LuPtAl [Pnma], (100) surface plane, 10.0 Å film by hybrid DFT (HSE06) (remark: doubtful) -> density of states within about 0.2 eV of the Fermi level 0.445 states/eV per atom
Pt₄AgCu₅ [P4/mmm], (101) surface plane, 8.1 Å film by DFT (LDA) -> density of states within about 0.2 eV of the Fermi level 0.807 states/eV per atom
Ti₂W₂C₃ [C2/m] by HISS -> density of states within about 0.2 eV of the Fermi level 0.261 states/eV per atom
Ca₄Zn₃In [I4/mmm], (100) surface plane, 7.8 Å film by hybrid DFT (HSE06) -> density of states within about 0.2 eV of the Fermi level 0.675 states/eV per atom
1T-CrTe2 [P-3m1], sheet, 1 layer by r2SCAN+rVV10 -> density of states within about 0.2 eV of the Fermi level 0.418 states/eV per atom, spin polarisation near the Fermi level 50.36 %, largest spin moment on one atom 3.041 μB
Sr₂Au₃Ag [Cm], (010) surface plane, 4.7 Å film by DFT-PBEsol -> density of states within about 0.2 eV of the Fermi level 0.247 states/eV per atom
SrCa₂Al [P4mm], (110) surface plane, 10.9 Å film by DFT (r2SCAN) -> density of states within about 0.2 eV of the Fermi level 0.839 states/eV per atom
TaCo [Cmcm], (110) surface plane, 8.5 Å film by vdW-DF2 -> density of states within about 0.2 eV of the Fermi level 1.089 states/eV per atom
EuZn₂Sn₂ [P4/nmm], (100) surface plane, 4.5 Å film by PBEsol+SOC (remark: doubtful) -> density of states within about 0.2 eV of the Fermi level 1.009 states/eV per atom
HfFeP [Pnma], (100) surface plane, 9.3 Å film by hybrid DFT (HSE06) -> density of states within about 0.2 eV of the Fermi level 0.367 states/eV per atom
Sc₄Pd₂AgIn [R3̄m], (101̄0) surface plane, 6.8 Å film by hybrid DFT (HSE06) -> density of states within about 0.2 eV of the Fermi level 0.505 states/eV per atom
Y3Bi2S [P-3m1], (11-20) surface, 8.4 Å film by r2SCAN+SOC -> density of states within about 0.2 eV of the Fermi level 0.373 states/eV per atom
LaPt [Fm-3m], (110) surface, 12.6 Å film by sX-LDA -> density of states within about 0.2 eV of the Fermi level 0.531 states/eV per atom
1T-TiSSe [P3m1], sheet, 3 layers by r2SCAN+D3(BJ) -> density of states within about 0.2 eV of the Fermi level 0.183 states/eV per atom
PtPd₂Cu [Cmcm], (001) surface plane, 3.8 Å film by hybrid DFT (HSE06) -> density of states within about 0.2 eV of the Fermi level 0.641 states/eV per atom
ScAu₈Ag₂, thin (100)-oriented layer, about 14 Å thick (on the ordered crystal's own axes), with Zn for the outermost Ag by DFT-PBEsol -> density of states within about 0.2 eV of the Fermi level 0.295 states/eV per atom
NiTe [R3m] by optB88-vdW -> density of states within about 0.2 eV of the Fermi level 0.590 states/eV per atom
KZrTe₂, thin (112̄0)-oriented layer, about 8 Å thick (on the ordered crystal's own axes), with Na for the outermost K by DFT (r2SCAN) -> density of states within about 0.2 eV of the Fermi level 0.564 states/eV per atom
Sc₃Ir₂Zn [P4/mmm], (110) surface plane, 4.5 Å film by DFT (r2SCAN) (remark: doubtful) -> density of states within about 0.2 eV of the Fermi level 0.514 states/eV per atom
Ca₃Mg₂Al₇, thin (100)-oriented layer, about 14 Å thick (on the ordered crystal's own axes), with Ga for the outermost Al by SCAN+rVV10 (remark: doubtful: a label or description may not fit the structure that was computed) -> density of states within about 0.2 eV of the Fermi level 0.418 states/eV per atom
YPdNiIn, thin (110)-oriented layer, about 9 Å thick, with Pb for the outermost In by DFT-PBEsol -> density of states within about 0.2 eV of the Fermi level 0.703 states/eV per atom
Co3Cu2Al2 [R3m], (11-20) surface, 3.9 Å film by DFT-PBEsol -> density of states within about 0.2 eV of the Fermi level 0.797 states/eV per atom, spin polarisation near the Fermi level -53.75 %, largest spin moment on one atom 1.908 μB
CuInGa₃ [P2₁/m], (010) surface plane, 7.8 Å film by DFT-PBEsol -> density of states within about 0.2 eV of the Fermi level 0.386 states/eV per atom
Ni6Ge2Si [P-62m], (10-10) surface, 22.2 Å film by HSE12s -> density of states within about 0.2 eV of the Fermi level 0.269 states/eV per atom
MoPt₄ [I4/mmm] by LDA (VWN) -> density of states within about 0.2 eV of the Fermi level 1.028 states/eV per atom
RuCo₂PtAl₄ [R3̄m], (112̄0) surface plane, 4.1 Å film by DFT (r2SCAN) -> density of states within about 0.2 eV of the Fermi level 0.381 states/eV per atom, spin polarisation near the Fermi level -22.52 %, largest spin moment on one atom 1.561 μB
TaNbCo [Fmmm], (110) surface plane, 8.5 Å film by r2SCAN+rVV10 -> density of states within about 0.2 eV of the Fermi level 1.031 states/eV per atom
SrIn2Bi [Pmmn], (001) surface, 15.2 Å film by rev-vdW-DF2 -> density of states within about 0.2 eV of the Fermi level 0.420 states/eV per atom
BaMg₂ [P6₃/mmc], (101̄0) surface plane, 17.0 Å film by DFT-PBEsol -> density of states within about 0.2 eV of the Fermi level 0.907 states/eV per atom
RhCo₂Ni₂Al₅ [P4/mmm] by OFR2 -> density of states within about 0.2 eV of the Fermi level 0.425 states/eV per atom, spin polarisation near the Fermi level 5.79 %, largest spin moment on one atom 0.419 μB
Y2NiZn, (110) film, about 10 Å thick, with Sc for the outermost Y by DFT (r2SCAN) -> density of states within about 0.2 eV of the Fermi level 0.777 states/eV per atom
In₃Sn [I4/mmm], (100) surface plane, 9.4 Å film by hybrid DFT (HSE06) (remark: doubtful) -> density of states within about 0.2 eV of the Fermi level 0.502 states/eV per atom